DFT results

Task: estimate the HSE06 ΔSCF on r²SCAN+rVV10 geometries result for an F atom (in F4W; bonded to W; F-W 1.84 Å) of the adsorbed product of the step WF5* → WF4* + F* (earlier: WF6 dissociates at its bond to F) on bare monoclinic HfO2(-111) (coverage 0.76 per nm²) (remark: not checked against measurements; the product may have lower forms).
Answer: F 1s core-level shift (CLS) from the line of F bound to W in gas-phase WF$_{6}$ -2.36 eV